r²SCAN+SOC run on Ir3Sn7 [Im-3m, cubic], r2SCAN structure finished: ballistic conductance per area (across the (001) plane) = 0.0807 ×10¹⁵ S/m², ballistic conductance per area (across the (110) plane) = 0.0769 ×10¹⁵ S/m², ballistic conductance per area (across the (111) plane) = 0.0776 ×10¹⁵ S/m²
r2SCAN run on Y2BiO2 [I4/mmm, tetragonal], r2SCAN structure finished: ballistic conductance per area (across the (001) plane) = 0.0142 ×10¹⁵ S/m², ballistic conductance per area (across the (100) plane) = 0.318 ×10¹⁵ S/m², ballistic conductance per area (across the (110) plane) = 0.399 ×10¹⁵ S/m², ballistic conductance per area (across the (101) plane) = 0.306 ×10¹⁵ S/m², ballistic conductance per area (across the (111) plane) = 0.391 ×10¹⁵ S/m²